Simulation summary

the aqueous conversion of [Cu(CH2N5)(H2O)5]⁺ (octahedral, doublet, ligand bound by 1 ring N) to [Cu(CH2N5)(H2O)4]⁺ (square pyramidal, doublet, ligand bound by 1 ring N), balanced by liquid water; ligand, in any protonation state: 5-aminotetrazolate / PBE0-D3(BJ)/SMD//B3LYP-D4 with no outer waters (remark: not checked against measurements) / standard free energy change ΔG° at 25 °C: -2.1 kJ mol⁻¹
aqueous conversion of [LaF2(H2O)6]⁺ (dodecahedral, singlet) to [LaF2(H2O)4]⁺ (octahedral, singlet), balancing H2O in the liquid state / ωB97M-V/SMD//B3LYP-D4 with no outer waters (remark: not checked against measurements) / standard free energy change ΔG° at 25 °C: 7.8 kJ mol⁻¹
aqueous conversion of [Cd(C4H4O6)(H2O)5] (capped trigonal prismatic, singlet, ligand bound by 1 alcohol OH and 1 carboxyl O, protonated at alcohol O and coordinated alcohol O) to [Cd(C4H4O6)(H2O)4] (capped octahedral, singlet, ligand bound by 2 alcohol OH and 1 carboxyl O, protonated at coordinated alcohol O ×2), balanced by liquid water; ligand, in any protonation state: L-tartrate / r2SCAN-D4/SMD//B3LYP-D4 with no outer waters (remark: not checked against measurements) / standard free energy change ΔG° at 25 °C: -2.8 kJ mol⁻¹
the aqueous conversion of [Ga(NH3)3(OH)(H2O)2]²⁺ (octahedral, singlet) to [Ga(NH3)3(OH)(H2O)]²⁺ (trigonal bipyramidal, singlet), balanced by liquid water / ωB97M-V/SMD//B3LYP-D4 with no outer waters (remark: not checked against measurements) / standard free energy change ΔG° at 25 °C: -1.1 kJ mol⁻¹
the aqueous conversion of [Ga(NH3)4(H2O)2]³⁺ (octahedral, singlet) to [Ga(NH3)4(H2O)]³⁺ (trigonal bipyramidal, singlet), balanced by liquid water / LC-ωPBE-D3(BJ)/SMD//B3LYP-D4 with no outer waters (remark: not checked against measurements) / standard free energy change ΔG° at 25 °C: 6.6 kJ mol⁻¹
aqueous conversion of [Co(C3H4N2)(H2O)5]²⁺ (octahedral, quartet, ligand bound by 1 ring N, protonated at ring N) to [Co(C3H4N2)(H2O)4]²⁺ (trigonal bipyramidal, quartet, ligand bound by 1 ring N, protonated at ring N), balanced by liquid water; ligand, in any protonation state: imidazole / PBE0-D3(BJ)/SMD//B3LYP-D4 with no outer waters (remark: not checked against measurements) / standard free energy change ΔG° at 25 °C: 17.9 kJ mol⁻¹
the aqueous conversion of [CoF4(OH)(H2O)]²⁻ (octahedral, singlet) to [CoF4(OH)]²⁻ (trigonal bipyramidal, quintet), balanced by liquid water / ωB97M-V/SMD//B3LYP-D4 with no outer waters (remark: not checked against measurements) / standard free energy change ΔG° at 25 °C: -21.9 kJ mol⁻¹
aqueous conversion of [Ce(H2PO4)(OH)(H2O)6]²⁺ (dodecahedral, singlet, ligand bound by 1 phosphoryl O, protonated at phosphoryl O ×2) to [Ce(H2PO4)(OH)(H2O)7]²⁺ (tricapped trigonal prismatic, singlet, ligand bound by 1 phosphoryl O, protonated at phosphoryl O ×2), balanced by liquid water; ligand, in any protonation state: phosphate / LC-ωPBE-D3(BJ)/SMD//B3LYP-D4 with no outer waters (remark: not checked against measurements) / standard free energy change ΔG° at 25 °C: 19.1 kJ mol⁻¹
aqueous conversion of [Al(HO2)(OH)(H2O)4]⁺ (octahedral, singlet, ligand bound by 1 O, protonated at O) to [Al(HO2)(OH)(H2O)3]⁺ (trigonal bipyramidal, singlet, ligand bound by 1 O, protonated at O), balanced by liquid water; ligand, in any protonation state: peroxide / LC-ωPBE-D3(BJ)/SMD//B3LYP-D4 with no outer waters (remark: not checked against measurements) / standard free energy change ΔG° at 25 °C: 2.2 kJ mol⁻¹
aqueous conversion of [VO(C6H7O7)(OH)(H2O)]⁺ (distorted octahedral, singlet, ligand bound by 1 alcohol O and 2 carboxyl O, protonated at carboxyl O ×3) to [VO(C6H7O7)(OH)(H2O)2]⁺ (octahedral, singlet, ligand bound by 1 alcohol O and 1 carboxyl O, protonated at carboxyl O ×3), balanced by liquid water; ligand, in any protonation state: citrate / r2SCAN-D4/SMD//B3LYP-D4 with no outer waters (remark: not checked against measurements) / standard free energy change ΔG° at 25 °C: 4.0 kJ mol⁻¹
aqueous conversion of [Ce(HO2)(H2O)7]³⁺ (tricapped trigonal prismatic, singlet, ligand bound by 1 O and 1 OH, protonated at coordinated O) to [Ce(HO2)(H2O)8]³⁺ (bicapped square antiprismatic, singlet, ligand bound by 1 O and 1 OH, protonated at coordinated O), balanced by liquid water; ligand, in any protonation state: peroxide / ωB97M-V/SMD//B3LYP-D4 with 12 explicit outer waters and a learned potential's vibrations (remark: not checked against measurements; unsure by about 10 kJ/mol) / standard free energy change ΔG° at 25 °C: 13.0 kJ mol⁻¹
aqueous conversion of [YF4(OH)(H2O)]²⁻ (octahedral, singlet) to [YF4(OH)(H2O)2]²⁻ (pentagonal bipyramidal, singlet), balancing H2O in the liquid state / ωB97M-V/SMD//B3LYP-D4 with 12 explicit outer waters and a learned potential's vibrations (remark: not checked against measurements; unsure by about 10 kJ/mol) / standard free energy change ΔG° at 25 °C: 33.0 kJ mol⁻¹
aqueous conversion of [WO2(C2H4NO2)(C2H5NO2)(OH)] (distorted octahedral, singlet, ligand bound by 1 amine N and 2 carboxyl O, protonated at amine N) to [WO2(C2H4NO2)2] (octahedral, singlet, ligand bound by 2 amine N and 2 carboxyl O), balanced by liquid water; ligand, in any protonation state: glycinate / LC-ωPBE-D3(BJ)/SMD//B3LYP-D4 with no outer waters (remark: not checked against measurements) / standard free energy change ΔG° at 25 °C: 7.3 kJ mol⁻¹
the aqueous conversion of [HfF2(OH)3(H2O)]⁻ (octahedral, singlet) to [HfF2(OH)3]⁻ (trigonal bipyramidal, singlet), balanced by liquid water / ωB97M-V/SMD//B3LYP-D4 with no outer waters (remark: not checked against measurements) / standard free energy change ΔG° at 25 °C: 10.2 kJ mol⁻¹
aqueous conversion of [Ta(C4H3O6)(OH)3]⁻ (distorted octahedral, singlet, ligand bound by 1 alcohol O and 2 carboxyl O, protonated at alcohol O) to [Ta(C4H3O6)(OH)3(H2O)]⁻ (octahedral, singlet, ligand bound by 1 alcohol O and 1 carboxyl O, protonated at alcohol O), balanced by liquid water; ligand, in any protonation state: L-tartrate / PBE0-D3(BJ)/SMD//B3LYP-D4 with no outer waters (remark: not checked against measurements) / standard free energy change ΔG° at 25 °C: 17.6 kJ mol⁻¹
the aqueous conversion of [Ta(C3H7NO2)(OH)5] (octahedral, singlet, ligand bound by 1 carboxyl O, protonated at amine N) to [TaO(C3H7NO2)(OH)3(H2O)] (octahedral, singlet, ligand bound by 1 carboxyl O, protonated at amine N), balanced by liquid water; ligand, in any protonation state: β-alaninate / PBE0-D3(BJ)/SMD//B3LYP-D4 with no outer waters (remark: not checked against measurements) / standard free energy change ΔG° at 25 °C: 2.7 kJ mol⁻¹